Simulation summary

DFT-PBEsol predicts that C11b Ti2Pd (-1.5% biaxial strain in the (001) plane) has a ρλ perpendicular to the c-axis of 10.47 10⁻¹⁶ Ω m², a bulk resistivity × MFP, c direction of 11.99 10⁻¹⁶ Ω m², an E_strained − E_unstrained of 3.987 meV per atom and an average in-plane stress (σxx + σyy)/2 (tensile > 0) of -2.395 GPa.

DFT (r2SCAN) gives yttrium disilicide (space group R-3m) (on the lattice of CaSi2) a computed bandgap of 0.00 eV. Experiment gives unstrained YSi2 (phase not stated) a band gap of 0 eV (metallic, no gap).

GW (G0W0@PBEsol) predicts that sphalerite (zinc monosulfide) (at 12 GPa) has a computed bandgap of 3.90 eV. As measured, ZnS (β, F-43m) at ambient pressure has a band gap of 3.6 eV (0 K).

DFT-PBEsol predicts that OsB2 (space group P63/mmc) (remark: without LO-TO splitting) has a highest optical phonon frequency at Γ of 726 cm^-1.

DFT-PBEsol predicts that tetragonal platinous sulfide has a G_Hill of 33.86 GPa, a Young's modulus (Voigt–Reuss–Hill average) of 94.48 GPa, a c11 of 211.4 GPa, a c12 of 66.70 GPa and a c13 of 140.8 GPa.

PET-OMAD-S (machine-learned potential) predicts that HfZrTiN3 (space group I4mm) has a lowest q = 0 optical phonon frequency ν_opt (minus sign if imaginary) of 143.7 cm^-1.

AM05 gives NaCl-type lanthanum monotelluride a N(E) within ~0.2 eV of EF of 0.665 states/eV per atom and a ⟨vF⟩ of 6.816 10⁵ m/s.

DFT-PBEsol gives CaGe (space group Cmcm) a mean atomic volume of 24.0 Å^3/atom.

HSE06@PBE predicts that wurtzite ZnO (space group P63mc) (+2.4% biaxial strain in the (0001) plane) has a computed bandgap of 2.58 eV. Experimentally, unstrained ZnO (P63mc) has a band gap of 3.44 eV (0 K).

DFT-PBEsol gives ScYN2 (space group R3m) (on the lattice of ScInN2) a static dielectric constant ε0 of 12.6.

DFT-PBEsol predicts that Al3PAs2 (space group P3m1) (remark: without LO-TO splitting) has a highest optical phonon frequency at Γ of 427 cm^-1.

PET-OMAD-S (machine-learned potential) predicts that Nb7Au (space group Im-3m) has a mixing energy relative to Nb and Au in the Im-3m structure of -42.33 meV per atom, a Poisson's ratio from the Hill-averaged bulk and shear moduli of 0.359, a longitudinal wave velocity of the polycrystalline aggregate of 4.785 km/s, a transverse sound velocity vt of the polycrystalline aggregate of 2.243 km/s and a θD^el of 290.4 K.

WC predicts that Al4AsP3 (space group P-43m) (remark: doubtful: it includes the strain energy of another functional's geometry) has a mixing energy relative to AlAs and AlP in the F-43m structure of 5.165 meV per atom.

DFT-PBEsol gives NaCl-type lanthanum monosulphide (+1% biaxial strain in the (001) plane) a basal-plane resistivity due to electron-phonon scattering at room temperature of 15.29 μΩ·cm, a phonon-induced electrical resistivity in the c direction at room temperature of 14.03 μΩ·cm, an e-ph coupling constant of 0.368 and an electron MFP at room temperature of 7.911 nm. When unstrained LaS (NaCl type, Fm-3m) is measured, the resistivity is 30 μΩ cm.

SCAN gives zinc-blende InP (space group F-43m) (+3% uniaxial strain along [001]) an electron band mass of 0.07 mₑ. In experiments on unstrained InP (zincblende, F-43m), the electron mass is 0.078 m_e.

DFT-PBEsol gives Ti3AlGe (space group Pm-3m) a mean atomic volume of 19.8 Å^3/atom.